Simulation summary

(110)-oriented ordered Ba0.5Sr0.25Ca0.25 surface (#216), 9.9 Å film | r2SCAN+SOC | work function 2.51 eV
(11-20)-oriented ordered Ba0.5Sr0.5CuSi surface (#164), 8.2 Å film | HSE06 hybrid DFT | work function 3.08 eV
calcium gold gallium germanide (CaAu2GaGe) (#129), (100) surface, 6.4 Å film | DFT (PBEsol) | work function 4.03 eV
Zr4ZnGaC2 (P-6m2), (11-20) surface, 6.6 Å film | r2SCAN+SOC | work function 2.95 eV
silver copper antimonide (AgCuSb) (#139), (100) surface, 8.3 Å film | r2SCAN meta-GGA | work function 4.38 eV
Y-Sc-Ru-Ag compound YScRuAg (#99), (110) surface, 11.7 Å film | r2SCAN+rVV10 | work function 3.71 eV
rock-salt ThC (Fm-3m), (001) surface, 5.3 Å film | HSE06 hybrid DFT (remark: doubtful) | work function 2.76 eV
Nb-Ru-Co-Al compound NbRu3Co2Al4 (#99), (110) surface, 4.2 Å film | DFT (PBEsol) | work function 4.64 eV
tantalum niobium germanide (TaNb2Ge2) (#127), (101) surface, 9.4 Å film | BEEF-vdW | work function 4.16 eV
PtHg (P4/mmm), (110) surface, 8.4 Å film | r2SCAN meta-GGA (remark: doubtful) | work function 4.75 eV
TaWMo (I4mm), (110) surface, 13.5 Å film | r2SCAN+SOC | work function 4.66 eV
Ca4PdAg (P4/mcc), (101) surface, 9.5 Å film | r2SCAN meta-GGA | work function 2.84 eV
Mn3N (P-6m2), (11-20) surface, 5.1 Å film | r2SCAN meta-GGA (remark: doubtful) | work function 3.62 eV
Mg-Sc-Hf-Fe compound MgScHfFe (#99), (110) surface, 8.6 Å film | r2SCAN+rVV10 | work function 3.87 eV
CaMg4Au2 (P42/mnm), (001) surface, 6.7 Å film | HSE06 hybrid DFT | work function 3.48 eV
(001)-oriented La2AsSe surface (#141), 12.1 Å film | rev-vdW-DF2 (remark: doubtful) | work function 2.93 eV